First-principles data

LAK on r²SCAN geometries run on InGaZnO4 in a low-density amorphous state at 5.24 g/cm³, O atom (bonded to 3 In; 3.79 Å from the defect) at an O vacancy (charge 0; the missing O was bonded to 1 In and 2 Zn; nearest metals In at 1.7 Å, Zn at 1.7 Å, Zn at 2.9 Å, Ga at 3.1 Å and Ga at 3.3 Å) (remark: such values missed their lab check; a learned potential made the glass) finished: NQCC C_Q for ¹⁷O = 4.39 MHz